Mn3Ir4Al in Pmmm / r²SCAN / magnetic moment per atom 0.00 μB/atom
CeTb2YN4 in P2/m / r²SCAN / site-projected moment m(Ce), neglecting Tb-4f moments 0.46 μB
tetragonal La$_2$MgIr$_4$Sn$_3$ intermetallic in P$\bar{4}$m2 / r²SCAN / DOS at the Fermi level (SOC included) 0.59 per eV per atom
triclinic BaSrYNbO$_6$ in P$\bar{1}$ / r²SCAN shifted to the HSE06 gap / E$_{onset}$ (direct absorption, α = 1/μm) 4.92 eV / calculated absorption onset energy minus bandgap 0.20 eV / E$_{onset}$ (direct absorption, α = 10/μm) 5.10 eV / α at 589 nm (direct transitions only) 0.00 per μm / ideal solar cell efficiency for a 0.5 μm thick absorber with direct absorption only 0.0 %